Simulation summary

- O interstitial in a stack of monoclinic HfO2(001) between two Ti3AlC(001) electrodes, monoclinic HfO2 side of interface 1, 4.7 Å from the outer electrode plane, sheet density 7.5×10¹³ cm⁻²: HSE06 hybrid DFT (remark: one site in one model; the defect moves or rebonds away from this site; run without spin) number of Bader electrons that the electrode gains from the defect -0.84, length of the O atom's shortest bond, to Hf 2.090 Å, Bader charge of the O atom -1.40 e
- Ti_Zr in the TiN(001)/a-ZrO2/TiN(001) stack with 5.2 excess O per nm², N = 8.6×10¹³ cm⁻², 2.3 Å from the electrode's outermost plane at interface 1, site with 1 N and 6 O bonds: HSE06 hybrid DFT (remark: one site in one model) number of Bader electrons that the electrode gains from the defect -0.03, Bader charge of the Ti atom 2.38 e
- Al on Hf's site in a stack of amorphous HfO2 between TiN(001) electrodes, 3.2 Å from the electrode's outer plane at interface 1, in the amorphous HfO2, at a site bonded to 1 N + 5 O, 8.6×10¹³ per cm²: DFT (PBEsol) (remark: one site in one model; the defect moves or rebonds away from this site) number of Bader electrons that the electrode gains from the defect -0.45, Bader charge of the Al atom 2.52 e